Simulation summary

Crystal; Symmetry; Method; Remark; Result
antiperovskite Sm3TlC; -; HSE06; -; "undoped conductivity over relaxation time (300 K) 6.0 ×10¹⁸ per Ω m s; undoped conductivity over relaxation time (600 K) 12 ×10¹⁸ per Ω m s; undoped conductivity over relaxation time (900 K) 20 ×10¹⁸ per Ω m s"
zinc indium gallium oxide (Zn2InGaO5); P63/mmc; r2SCAN+SOC; -; undoped conductivity over relaxation time (900 K) 0.00016 ×10¹⁸ per Ω m s
silver oxide (Ag2O3); Fdd2; HSE06+SOC; -; "undoped conductivity over relaxation time (a, 900 K) 0.00042 ×10¹⁸ per Ω m s; undoped conductivity over relaxation time (b, 900 K) 0.00023 ×10¹⁸ per Ω m s; undoped conductivity over relaxation time (c, 900 K) 0.00038 ×10¹⁸ per Ω m s"
Ba3SiO; Imma; HSE06+SOC; -; "undoped conductivity over relaxation time (a, 300 K) 0.00090 ×10¹⁸ per Ω m s; undoped conductivity over relaxation time (a, 600 K) 0.091 ×10¹⁸ per Ω m s; undoped conductivity over relaxation time (a, 900 K) 0.62 ×10¹⁸ per Ω m s; undoped conductivity over relaxation time (b, 300 K) 0.0011 ×10¹⁸ per Ω m s; undoped conductivity over relaxation time (b, 600 K) 0.094 ×10¹⁸ per Ω m s; undoped conductivity over relaxation time (b, 900 K) 0.59 ×10¹⁸ per Ω m s"
cadmium oxide (CdO); R3m; HSE06+SOC; -; "undoped conductivity over relaxation time (600 K) 0.00025 ×10¹⁸ per Ω m s; undoped conductivity over relaxation time (900 K) 0.014 ×10¹⁸ per Ω m s"
Hf2TiS6; C2/m; r2SCAN+SOC; The undoped crystal's own electrons and holes change the coefficient by 10 μV/K or more up to 10¹⁸ per cm³ at 600 K and up to 10¹⁹ at 900 K, and the second set's often at heavier doping and lower temperature too. Those values hang on the gap, and on giving electrons and holes the same relaxation time. r2SCAN usually makes a gap too narrow. HSE06 gives these bands a gap of 1.28 eV; undoped conductivity over relaxation time (300 K) 8.2e-06 ×10¹⁸ per Ω m s
SnWO4; Pnna; HSE06+SOC; -; "undoped conductivity over relaxation time (a, 900 K) 8.3e-05 ×10¹⁸ per Ω m s; undoped conductivity over relaxation time (b, 900 K) 1e-05 ×10¹⁸ per Ω m s; undoped conductivity over relaxation time (c, 900 K) 4.1e-05 ×10¹⁸ per Ω m s"
indium tungsten oxide (In2WO6); P42/mnm; r2SCAN+SOC; -; undoped conductivity over relaxation time (900 K) 2e-05 ×10¹⁸ per Ω m s
copper aluminum hafnium sulfide (CuAlHfS4); Imma; HSE06+SOC; -; "undoped conductivity over relaxation time (600 K) 0.00013 ×10¹⁸ per Ω m s; undoped conductivity over relaxation time (900 K) 0.0082 ×10¹⁸ per Ω m s"
FeAs2; Pnnm; HSE06+SOC; -; "undoped conductivity over relaxation time (600 K) 3.7e-05 ×10¹⁸ per Ω m s; undoped conductivity over relaxation time (900 K) 0.0049 ×10¹⁸ per Ω m s"
Ag3VSe2S2; Cmm2; HSE06+SOC; The electrons are so heavy that they may hop rather than move in bands, which the calculation assumes; undoped conductivity over relaxation time (900 K) 0.0011 ×10¹⁸ per Ω m s
silver gold aluminum oxide (AgAuAl2O4); P-6m2; r2SCAN+SOC; The undoped crystal's own electrons and holes change the coefficient by 10 μV/K or more up to 10¹⁸ per cm³ at 600 K and up to 10¹⁹ at 900 K, and the second set's often at heavier doping and lower temperature too. Those values hang on the gap, and on giving electrons and holes the same relaxation time. r2SCAN usually makes a gap too narrow. HSE06 gives these bands a gap of 1.36 eV; undoped conductivity over relaxation time (300 K) 1.7e-05 ×10¹⁸ per Ω m s
GaGeSe; R-3m; r2SCAN+SOC; The undoped crystal's own electrons and holes change the coefficient by 10 μV/K or more up to 10¹⁸ per cm³ at 900 K, and the second set's often at heavier doping and lower temperature too. Those values hang on the gap, and on giving electrons and holes the same relaxation time. r2SCAN usually makes a gap too narrow. HSE06 gives these bands a gap of 0.98 eV; "undoped conductivity over relaxation time (a, 300 K) 3.2e-06 ×10¹⁸ per Ω m s; undoped conductivity over relaxation time (c, 300 K) 6.3e-06 ×10¹⁸ per Ω m s"
Bi3AsS6; P21/m; r2SCAN+SOC; The undoped crystal's own electrons and holes change the coefficient by 10 μV/K or more up to 10¹⁸ per cm³ at 600 K and up to 10²⁰ at 900 K, and the second set's often at heavier doping and lower temperature too. Those values, of which some even have their sign reversed, hang on the gap, and on giving electrons and holes the same relaxation time. r2SCAN usually makes a gap too narrow. HSE06 gives these bands a gap of 0.95 eV; undoped conductivity over relaxation time (300 K) 3.4e-05 ×10¹⁸ per Ω m s
B6C; R-3m; HSE06+SOC; -; "undoped conductivity over relaxation time (a, 300 K) 0.57 ×10¹⁸ per Ω m s; undoped conductivity over relaxation time (a, 600 K) 5.0 ×10¹⁸ per Ω m s; undoped conductivity over relaxation time (a, 900 K) 12 ×10¹⁸ per Ω m s; undoped conductivity over relaxation time (c, 300 K) 0.30 ×10¹⁸ per Ω m s; undoped conductivity over relaxation time (c, 600 K) 2.6 ×10¹⁸ per Ω m s; undoped conductivity over relaxation time (c, 900 K) 6.1 ×10¹⁸ per Ω m s"
Ag2HgGeSe2S2; Fmm2; HSE06+SOC; -; "undoped conductivity over relaxation time (a, 600 K) 0.0020 ×10¹⁸ per Ω m s; undoped conductivity over relaxation time (a, 900 K) 0.054 ×10¹⁸ per Ω m s; undoped conductivity over relaxation time (b, 600 K) 0.0019 ×10¹⁸ per Ω m s; undoped conductivity over relaxation time (b, 900 K) 0.053 ×10¹⁸ per Ω m s; undoped conductivity over relaxation time (c, 600 K) 0.0015 ×10¹⁸ per Ω m s; undoped conductivity over relaxation time (c, 900 K) 0.041 ×10¹⁸ per Ω m s"
RhSi3P3; P21; r2SCAN+SOC; -; undoped conductivity over relaxation time (600 K) 1.7e-05 ×10¹⁸ per Ω m s
copper indium sulfide (CuInS2); R3m; HSE06+SOC; -; "undoped conductivity over relaxation time (a, 300 K) 0.96 ×10¹⁸ per Ω m s; undoped conductivity over relaxation time (a, 600 K) 2.7 ×10¹⁸ per Ω m s; undoped conductivity over relaxation time (a, 900 K) 5.0 ×10¹⁸ per Ω m s; undoped conductivity over relaxation time (c, 300 K) 0.46 ×10¹⁸ per Ω m s; undoped conductivity over relaxation time (c, 600 K) 1.6 ×10¹⁸ per Ω m s; undoped conductivity over relaxation time (c, 900 K) 3.1 ×10¹⁸ per Ω m s"
trigonal BaSi2; -; HSE06+SOC; -; "undoped conductivity over relaxation time (a, 300 K) 260 ×10¹⁸ per Ω m s; undoped conductivity over relaxation time (a, 600 K) 260 ×10¹⁸ per Ω m s; undoped conductivity over relaxation time (a, 900 K) 270 ×10¹⁸ per Ω m s; undoped conductivity over relaxation time (c, 300 K) 180 ×10¹⁸ per Ω m s; undoped conductivity over relaxation time (c, 600 K) 180 ×10¹⁸ per Ω m s; undoped conductivity over relaxation time (c, 900 K) 180 ×10¹⁸ per Ω m s"
Sc3PbB; Pm-3m; HSE06+SOC; -; "undoped conductivity over relaxation time (300 K) 26 ×10¹⁸ per Ω m s; undoped conductivity over relaxation time (600 K) 32 ×10¹⁸ per Ω m s; undoped conductivity over relaxation time (900 K) 39 ×10¹⁸ per Ω m s"
Sr2CaTe3; P-3m1; HSE06+SOC; -; "undoped conductivity over relaxation time (a, 900 K) 1.9e-05 ×10¹⁸ per Ω m s; undoped conductivity over relaxation time (c, 900 K) 1.9e-05 ×10¹⁸ per Ω m s"
cadmium beryllium telluride (CdBeTe2); Pmn21; HSE06+SOC; -; undoped conductivity over relaxation time (900 K) 9.8e-06 ×10¹⁸ per Ω m s
Ge4As2Te7; R-3m; r2SCAN+SOC; The undoped crystal's own electrons and holes change the coefficient by 10 μV/K or more up to 10¹⁸ per cm³ at 300 K, up to 10¹⁹ at 600 K and up to 10²⁰ at 900 K, and the second set's often at heavier doping and lower temperature too. Those values hang on the gap, and on giving electrons and holes the same relaxation time. r2SCAN can close a real gap; "undoped conductivity over relaxation time (a, 600 K) 4.5 ×10¹⁸ per Ω m s; undoped conductivity over relaxation time (a, 900 K) 10 ×10¹⁸ per Ω m s; undoped conductivity over relaxation time (c, 600 K) 1.0 ×10¹⁸ per Ω m s"
La3Si3Cl2; C2/m; HSE06+SOC; -; undoped conductivity over relaxation time (second, 900 K) 49 ×10¹⁸ per Ω m s
Se2S; P21; HSE06+SOC; -; undoped conductivity over relaxation time (900 K) 1.9e-05 ×10¹⁸ per Ω m s
barium calcium magnesium phosphide (BaCaMgP2); Cmc21; HSE06+SOC; -; "undoped conductivity over relaxation time (a, 600 K) 9.5e-06 ×10¹⁸ per Ω m s; undoped conductivity over relaxation time (b, 600 K) 2.4e-06 ×10¹⁸ per Ω m s; undoped conductivity over relaxation time (c, 600 K) 7.5e-06 ×10¹⁸ per Ω m s"
Ba3Bi2Te2S4; R-3m; r2SCAN+SOC; The undoped crystal's own electrons and holes change the coefficient by 10 μV/K or more up to 10¹⁸ per cm³ at 300 K, up to 10¹⁹ at 600 K and up to 10²⁰ at 900 K, and the second set's often at heavier doping and lower temperature too. Those values, of which some even have their sign reversed, hang on the gap, and on giving electrons and holes the same relaxation time. r2SCAN usually makes a gap too narrow. HSE06 gives these bands a gap of 0.33 eV; "undoped conductivity over relaxation time (300 K) 0.021 ×10¹⁸ per Ω m s; undoped conductivity over relaxation time (600 K) 0.35 ×10¹⁸ per Ω m s; undoped conductivity over relaxation time (900 K) 0.98 ×10¹⁸ per Ω m s"
trigonal Ge2Sb2Te5; -; r2SCAN+SOC; The undoped crystal's own electrons and holes change the coefficient by 10 μV/K or more up to 10¹⁸ per cm³ at 300 K, up to 10¹⁹ at 600 K and up to 10²⁰ at 900 K, and the second set's often at heavier doping and lower temperature too. Those values hang on the gap, and on giving electrons and holes the same relaxation time. r2SCAN usually makes a gap too narrow. HSE06 gives these bands a gap of 0.25 eV; undoped conductivity over relaxation time (900 K) 4.2 ×10¹⁸ per Ω m s
calcium silver vanadium oxide (CaAg2V4O12); P4/nbm; r2SCAN+SOC; The holes are so heavy that they may hop rather than move in bands, which the calculation assumes; undoped conductivity over relaxation time (900 K) 2.4e-05 ×10¹⁸ per Ω m s
copper mercury gallium telluride (CuHg2GaTe4); I-42m; HSE06+SOC; -; "undoped conductivity over relaxation time (a, 300 K) 0.00059 ×10¹⁸ per Ω m s; undoped conductivity over relaxation time (a, 600 K) 0.062 ×10¹⁸ per Ω m s; undoped conductivity over relaxation time (a, 900 K) 0.36 ×10¹⁸ per Ω m s; undoped conductivity over relaxation time (c, 300 K) 0.00042 ×10¹⁸ per Ω m s; undoped conductivity over relaxation time (c, 600 K) 0.047 ×10¹⁸ per Ω m s; undoped conductivity over relaxation time (c, 900 K) 0.28 ×10¹⁸ per Ω m s"